Simulation summary

crystal & system & functional & remark & result \\
\hline
gaseous TiCl3(NMe2) & - & PBE0-D3(BJ) & - & shortest centre–ligand Ti–Cl bond length 2.188 Å; upper end of the range of central Ti to ligand Cl distances 2.204 Å; Ti-N bond distance, center to ligand 1.826 Å; intrinsic atomic orbital charge on the central Ti 1.23 e; net atomic charge of the central titanium atom by Bader partitioning 2.07 e \\
RhCl(CO)₂/Rh(111) & - & detailed balance with unit sticking on r2SCAN+rVV10//rev-vdW-DF2 & the same calculation in rev-vdW-DF2 missed its lab check on binding energies; the slab's lower magnetic state isn't used & base-10 logarithm of the desorption rate constant in s⁻¹ at 200 °C -25.3; base-10 logarithm of the desorption rate constant in s⁻¹ at 300 °C -17.7; base-10 logarithm of the desorption rate constant in s⁻¹ at 400 °C -12.5 \\
gas-phase dissociative ionization e⁻ + SiEt(NMe2) → Si(NMe2) + C2H5⁺ + 2 e⁻ & - & r2SCAN-D4//ωB97X-D3(BJ) & not checked against measurements & 0 K thermochemical threshold energy 10.87 eV \\
amorphous InGaZnO₄ with a low mass density of 5.24 g cm⁻³ & O atom (bonded to 3 In and 1 Zn; 3.38 Å from the defect) at an O vacancy (charge 0; the missing O was bonded to 2 Ga and 1 Zn; nearest metals Ga at 1.5 Å, Ga at 1.6 Å, Zn at 1.9 Å, Zn at 3.1 Å and Ga at 3.7 Å) & r2SCAN meta-GGA & not checked against measurements; a learned potential made the glass; with the core hole its sign may differ & O 1s binding energy shift without final-state effects, relative to the O average in the defect-free film 0.18 eV; initial-state contribution to the O 1s binding energy shift, referenced to the same atom with no defect present 0.01 eV \\